[HSE06+D3(BJ)] C16H20Te2 (space group P-1): incompressibility = 11 GPa
[optB88-vdW] MoSTe (space group P6₃mc, No. 186): incompressibility = 50 GPa
[PET-OMAD-S (machine-learned potential)] InGa₃As₃Sb (space group P3m1, No. 156): incompressibility = 56 GPa
[PBEsol] Ti₃TaIn₂C₂ (space group P3m1, No. 156): incompressibility = 152 GPa
[SevenNet-l3i5 (machine-learned potential)] RbK₂P (space group Pm3̄m, No. 221): incompressibility = 9 GPa
[MACE-MPA-0 (machine-learned potential)] BaScP₂O₈ (space group P3̄m1, No. 164): incompressibility = 66 GPa
[PBEsol] Lu₅TiZn₆ (space group Immm, No. 71): incompressibility = 80 GPa
[PBEsol] Zr₂NbCo₂ (space group Immm, No. 71): incompressibility = 166 GPa